Simulation summary

[DFT-r2SCAN] CeRuAsO in P4/nmm, no. 129 (remark: doubtful: it includes the strain energy of another functional's geometry): E_form = -2.07 eV/atom